| Formula | Space group | Theory | Calculated E$_g$ [eV] |
|---|---|---|---|
| BeK$_4$Sb$_2$ | R-3m | HSE06 | 1.63 |
| SnAgSbSe$_3$ | P3m1 | HSE06 | 0.20 |